Computed values

the reaction Mo((CH3)3CN)2(N(CH3)2)2* → Mo((CH3)3CN)(N(CH3)2)2* + (CH3)3CN* on Mo(110) precovered with 3.4 C2H5 per nm² (supercell area of 1.75 nm²) was studied in harmonic transition-state theory on RPBE//rev-vdW-DF2 (remark: may be too fast, as any rise to the separated fragments isn't counted), where its log₁₀ of the reaction probability per gas-surface collision at 300 °C, without blocking by the layer equals -43.6.